Compound	Case	Functional	Remark	SAM thickness (uncoated surface's top atom to molecules' top atom, H atoms excluded) [Å]
adsorbate-free Au(111) surface	ordered monolayer of the carboxylic acid C7H5F9O2 (R-COOH → RCOO* + ½ H2, R = 1H,1H,2H,2H-perfluorohexyl), packing density 2.75 molecules/nm², 1 per supercell	rev-vdW-DF2	this kind of calculation missed its lab check; without the herringbone reconstruction	8.8
clean wz-ZnO(101̄0) surface	ordered monolayer of the sulfonic acid C10H5F17O3S (R-SO3H → RSO3* + H*, R = 1H,1H,2H,2H-perfluorodecyl, H* on a surface anion), packing density 2.39 molecules/nm², 2 per supercell	rev-vdW-DF2	this kind of calculation missed its lab check	11.6
adsorbate-free β-phase Ga₂O₃(010)	ordered monolayer of the amine C8H19N (R-NH2 → RNH2*, R = octyl), packing density 1.46 molecules/nm², 1 per supercell	rev-vdW-DF2	this kind of calculation missed its lab check	3.3
adsorbate-free Al(111) surface	ordered monolayer of the amine C8H19N (R-NH2 → RNH2*, R = octyl), packing density 4.84 molecules/nm², 1 per supercell	rev-vdW-DF2	this kind of calculation missed its lab check	11.1